DFT results

| Compound | System | Theory | Remark | Infrared intensity (per cell, field normal to the surface) [km/mol] |
|---|---|---|---|---|
| α-cristobalite SiO₂(101) surface with 4.9 single silanol groups per nm² | band of the O-H stretch of OH bonded to Si (one mode per cell) at the reacting site after the step Mo(CO)6 → Mo(CO)5* + CO, simulation cell of 1.6 nm² | rev-vdW-DF2 | not checked against measurements; the product may have lower forms | 40 |